{"compound": "Cs4PaO11C3", "space_group": "C2/c, #15", "method": "DFT (r2SCAN)", "magnetization [T]": 0.032}
{"compound": "GaZnCo2", "space_group": "P4/mmm, #123", "method": "DFT (r2SCAN)", "calculated density [g/cm^3]": 8.93}
{"compound": "C12H8ClNO5S", "space_group": "P-1, #2", "method": "r2SCAN+rVV10", "EFG Vzz (N) [×10²¹ V/m²]": -2.39, "ηQ(N)": 0.05, "absolute value of the nuclear quadrupole coupling constant of nitrogen [MHz]": 1.18, "N NQR frequency ν_NQR (highest line) [MHz]": 0.903, "EFG Vzz (S) [×10²¹ V/m²]": 7.58, "ηQ(S)": 0.07}
{"compound": "WNb3Ba2O12", "space_group": "R-3m, #166", "method": "r2SCAN+U", "E_above_hull [meV per atom]": 120, "calculated density [g/cm^3]": 5.46}
{"compound": "Sc5TiRu6", "space_group": "Immm", "method": "DFT (r2SCAN)", "position of the reflectivity dip [nm]": 710, "R_min at the reflectivity dip [%]": 33}
{"compound": "ZnTlNaF6", "space_group": "P-31c, #163", "method": "r2SCAN shifted to the HSE06 gap", "refractive index at 589 nm (E ⊥ c)": 1.54, "refractive index nc at 589 nm": 1.49}
{"compound": "AuCeN", "space_group": "P4/nmm, #129", "method": "DFT (r2SCAN)", "N 2p electron count per atom (filled states)": 3.6, "N 2p-band center vs. VBM (occupied states) [eV]": -2.55}
{"compound": "In2Ta3Te6", "space_group": "R32", "method": "r2SCAN+rVV10", "interband imaginary permittivity ε″ at 0.5 eV": 3.5, "interband imaginary permittivity ε″ at 0.75 eV": 1.5, "interband imaginary permittivity ε″ at 1 eV": 3.5, "interband imaginary permittivity ε″ at 1.25 eV": 9.8, "interband imaginary permittivity ε″ at 1.5 eV": 9.5, "interband imaginary permittivity ε″ at 2 eV": 11}
{"compound": "Zn5Rh6W", "space_group": "Cmmm, #65", "method": "DFT (r2SCAN)", "Fermi-level density of states g(EF) in the presence of SOC [per eV per atom]": 0.37, "binding energy per atom relative to free atoms (SOC included) [eV/atom]": 4.32}
{"compound": "ZrInSe2", "space_group": "C2/m, #12", "method": "r2SCAN+rVV10", "average imaginary part of the interband relative permittivity (800–2500 nm)": 8.9}
{"compound": "InZnAu2", "space_group": "P4mm, #99", "method": "DFT (r2SCAN)", "Fermi-level density of states g(EF) in the presence of SOC [per eV per atom]": 0.25}
{"compound": "CdCeK2S4", "space_group": "P2/m, #10", "method": "r2SCAN+rVV10 shifted to the HSE06 gap", "calculated E_onset − Eg [eV]": 0.36, "E_onset (direct absorption, α = 10/μm) [eV]": 2.57, "direct-transition absorption coefficient α(589 nm) [per μm]": 0.00, "ideal PCE at 0.5 μm absorber thickness (direct transitions only) [%]": 14.3}